formula  system  theory  remark  segregation energy from a substitutional site in bulk Ru (negative if bound) [eV]
Ta at the (20-21)[1-210] symmetric tilt grain boundary in hcp Ru  substituting for Ru 3.5 Å from the boundary plane, one solute atom per 0.72 nm²  DFT (r2SCAN)  this method missed its lab check  0.00